DFT results

Compound  Space group  Case  Functional  Remark  Result
HfO$_2$/SiO$_2$ gate stack on Si(110)  -  Si dangling bond (backed by three Si, a centre of the Pb family) (charge +1; 0.5 Å into the Si from the Si/SiO2 interface at the channel's upper face; nearest its centre are Si at 0.0 Å, O at 2.0 Å and Si at 2.3 Å) in a stack  PBEsol on HSE06 geometries  atoms' shifts narrowly missed their lab check; one small model of the interface  initial-state contribution to the defect-induced Si 2p binding-energy shift ΔE$_B$ of an individual atom 3.8 Å from the defect center (algebraically higher of 2 distinct shifts at that distance) 0.22 eV; initial-state shift in the 1s binding energy of one oxygen atom caused by the defect centered 3.8 Å away 0.57 eV; defect-induced Si 2p core-level binding energy shift (initial-state approximation, single atom at 3.9 Å from the defect centre, 3rd highest in value of 3 groups there) 0.09 eV; defect-induced Si 2p XPS binding energy shift in the initial-state approximation for an atom located 3.9 Å from the center of the defect, ranked 2nd of the 3 types there in descending order of value 0.24 eV; defect-induced Si 2p BE shift without final-state effects (one atom 3.9 Å from the defect center, maximum signed value of the 3 site types there) 0.32 eV
otherwise clean GaN(10-10)  -  reaction NH3(g) + H* → NH2* + H2(g) (exchange with a surface group; the molecule's H atom bonds to the surface group's H atom, and the rest of the molecule stays on the surface) at a surface Ga atom, 1.32 nm² cell  RPBE//r2SCAN+rVV10  not checked against measurements  adsorption energy before reaction (negative if bound) -1.08 eV; reaction energy ΔE, separated reactants → separated products 0.00 eV; energy of reaction from isolated reactants to adsorbed products, before any product desorbs 0.05 eV; energy cost of desorbing the gaseous product from the surface -0.05 eV
clean Mo(110)  -  surface Mo atom (bonded to 10 Mo, and to Ga of the adsorbate; level with the adsorbate-free surface's top heavy atom; one of 3 alike) beside reacted GaMe3 (split into CH3Ga (on Mo) and 2 × CH3 (on Mo)), at a coverage of 0.89/nm²  r2SCAN on r2SCAN+rVV10 geometries  other products may be lower  Bader atomic charge q(Mo) in the electronic ground state -0.06 e; net Bader charge of the core-ionized molybdenum atom, core-hole charge included -0.52 e; spread of the Mo 3d5/2 initial-state shifts across like atoms (highest minus lowest) 0.19 eV
CH$_3$NCH(ads) → CH$_3$N(ads) + CH(ads) on Al$_3$Ta(110) with Al termination  -  -  RPBE//rev-vdW-DF2  not checked against measurements  ΔE$_{rxn}$ (species adsorbed separately) -0.22 eV
He + Au system (two neutral atoms in free space)  -  collision: head-on, energy: CM frame, electronic state: lowest found  scalar-relativistic MP2  not checked against measurements  classical turning point at 1 eV 1.759 Å; classical turning point at 3 eV 1.414 Å; classical turning point at 10 eV 1.138 Å; classical turning point at 30 eV 0.910 Å; classical turning point at 100 eV 0.670 Å; classical turning point at 300 eV 0.4794 Å
electron-impact ion-pair formation from gas-phase CuF$_2$ giving CuF⁺ and F⁻  -  -  PBE0-D3(BJ)//ωB97X-D3(BJ)  not checked against measurements  minimum energy thermochemically required for the reaction at 0 K 10.86 eV
cubic aluminum (Al)  Fm$\bar{3}$m, No. 225  Mo substituting for Al at the (111) coherent twin boundary  r2SCAN (VASP)  this method missed its lab check; the reference site may not be converged  change in fault energy per 1% of sites, estimated for a dilute random solid solution 9.5 mJ/m²
gas-phase dissociation TiCpH⁺ → TiCp + H⁺  -  -  ωB97M-V//ωB97X-D3(BJ)  not checked against measurements; a ground state's spin is unsure  dissociation energy at 0 K 10.09 eV
gas-phase dissociative ionization e⁻ + Si(allyl)F3 → Si(allyl)F2⁺ + F + 2 e⁻  -  -  r2SCAN-D4//ωB97X-D3(BJ)  not checked against measurements  minimum energy thermochemically required for the reaction at 0 K 14.10 eV
Al(Me-amd)I2 on the Al/Ir-terminated IrAl(110) surface  -  Me-amd: N,N'-dimethylacetamidinate  rev-vdW-DF2  this method missed its lab check; an adsorbate has partly split; some starts fell apart, so it may be short-lived  E$_{ads}$ (negative if bound) -2.59 eV; reaction energy of formation from solid aluminum and the gases CH$_4$, NH$_3$, HI and H$_2$ -1.40 eV
freestanding (100)-oriented Hf$_{0.5}$Zr$_{0.5}$O$_2$ thin film 6 cation layers thick, cut from the ferroelectric orthorhombic Pca2_1 phase  -  polar axis c, Hf and Zr in alternate planes, 1×2 cell, bare, doped with 1 Sr for Hf and 1 O vacancy per 51 Å² cell, dopants in the second cation layer at the face with the lower vacuum level before doping  r2SCAN on r2SCAN+rVV10 geometries  not checked against measurements; includes a lasting rearrangement of the host  energy to dissolve NaCl-structure SrO in the host and precipitate monoclinic HfO$_2$ 0.616 eV per Sr; doping-induced change in the vacuum-level step (face with the higher undoped vacuum level minus face with the lower) 0.33 eV
A15 trimolybdenum silicide  -  r2SCAN lattice parameters and atomic positions  r2SCAN + Boltzmann transport with a constant mean free path  not checked against measurements  transverse orbital magnetoresistance Δρ/ρ at Bλ = 100 T nm (averaged over three axes) 1.8 %; transverse orbital magnetoresistance Δρ/ρ at Bλ = 1000 T nm (averaged over three axes) 36 %; ordinary (orbital) longitudinal magnetoresistance averaged over three axes at a field–mean-free-path product of 100 T nm 0.25 %; ordinary (orbital) longitudinal magnetoresistance averaged over three axes at a field–mean-free-path product of 1000 T nm 2.9 %
alpha-TeO2  P41212  P on Te's site  hybrid DFT (HSE06)  not checked against measurements  maximum stable charge state, q$_{max}$ 1 e; minimum stable charge q$_{min}$ -1 e
low-density a-InGaZnO$_4$ (ρ = 5.53 g/cm³)  -  O atom (bonded to 2 In and 1 Ga at 1.86 to 2.10 Å) (the higher in coupling of 2 such), quenched, defect-free, sample ID 7  DFT (r2SCAN)  such values missed their lab check; a learned potential made the glass  C_Q(¹⁷O) 6.67 MHz; quadrupole asymmetry parameter η 0.49
gas-phase electron-impact dissociative ionization e + MoOF$_2$ → MoF$_2$⁺ + O + 2e  -  -  CCSD(T)//ωB97X-D3(BJ)  not checked against measurements; some of this molecule's thresholds have a large triples correction  minimum energy thermochemically required for the reaction at 0 K 15.71 eV
BaTiO$_3$-based perovskite alloy with 1 Ga on the Ti sublattice and 1 F on the O sublattice per 8 formula units  -  most stable configuration found, cell and ions fully relaxed, Cm symmetry  DFT (PBEsol)  not checked against measurements  theoretical band gap 2.0 eV
rhombohedral perovskite LAO  -  hydrogen in an interstitial position ($\mathrm{H_{i}}$), net charge -1 e  DFT (r2SCAN)  -  mean QTAIM charge q(La) of 2 atoms 1.9 Å from the centre of the defect 2.03 e; mean QTAIM charge q(O) of 4 atoms 2.1 Å from the centre of the defect -1.53 e; mean QTAIM charge q(Al) of 4 atoms 2.7 Å from the centre of the defect 2.52 e; mean QTAIM charge q(O) of 2 atoms 3.2 Å from the centre of the defect -1.56 e; mean QTAIM charge q(O) of 3 atoms 3.3 Å from the centre of the defect -1.56 e; mean QTAIM charge q(La) of 4 atoms 4.2 Å from the centre of the defect 2.14 e
the reaction Rh(CH2CHCH2)* + H* → Rh* + CH3CHCH2* on Al/Rh-terminated RhAl(110)  -  -  optB88-vdW//rev-vdW-DF2  this method puts whole depositions too far uphill  ΔE$_{rxn}$ (species adsorbed separately) 0.34 eV
P + Sc system (two neutral atoms in free space)  -  vs. E$_{cm}$, classical scattering on the repulsive part of V(r), lowest state found  scalar-relativistic PBE0  not checked against measurements  σ$_m$ at 100 eV 3.26 Å²; σ$_m$ at 300 eV 1.90 Å²; σ$_m$ at 1000 eV 0.839 Å²; σ$_m$ at 3000 eV 0.368 Å²
α-aluminum oxide  -  pair made of a hafnium dopant on an aluminum site and a nitrogen dopant on an oxygen site (HfAl–NO), charge 0, C1 symmetry, local vibrational mode: the only one  DFT (r2SCAN)  its lab check passed, but had no case like this; the structure may be metastable in r2SCAN; may lie within the host's longitudinal optical band  harmonic vibrational frequency 926 cm⁻¹; ν̃_harm (¹⁴N → ¹⁵N at the defect's N) 907 cm⁻¹
aqueous acid attack by H$_3$O⁺ on cluster-modeled SiO$_2$ (Si(OH)$_2$F-OSiH$_3$) with hydrolytic Si-O bond rupture  -  explicit solvation by 4 further H2O, 1 mol dm⁻³ etchant, by an associative mechanism  PBE0-D3(BJ)/SMD//B3LYP-D4  this method missed its lab check; probably too high, as the hydronium must stay beside the bond  G(TS4) − G(separated reactants) for Si-O cleavage at 25 °C 67.1 kJ/mol; ΔG of the product complex vs. separated reactants (25 °C) 37.2 kJ/mol
reaction Ti(CH3)2Cp2* + H* → Ti(CH3)2(Cp)* + CpH* on Si-terminated C54-TiSi2(111)  -  -  r2SCAN+rVV10//rev-vdW-DF2  this method puts whole depositions too far uphill  ΔE$_{rxn}$ (species adsorbed separately) 0.21 eV
monoclinic ZrO$_2$($\bar{1}$11) hydroxylated to 4.5 bridged OH groups/nm²  -  surface Zr atom (bonded to 6 O, and to F of the adsorbate; 1.7 Å below the adsorbate-free surface's top heavy atom) beside reacted HF (split into F (on Zr) and H (on O)), at a coverage of 0.75/nm²  r2SCAN ΔSCF on r2SCAN+rVV10 geometries  its lab check passed, but had no case like this; its calibration, in a metal, may not carry over; other products may be lower; less sure for a transition metal in a compound  E$_B$(Zr 3d5/2) (adsorbate-free surface E$_{vac}$ = 0, calibrated to one experimental line) 186.27 eV
the gas-phase dissociation TaOBr2 → TaBr2 + O  -  -  CCSD(T)//ωB97X-D3(BJ)  not checked against measurements; a ground state's spin is unsure  bond dissociation energy at 0 K 8.16 eV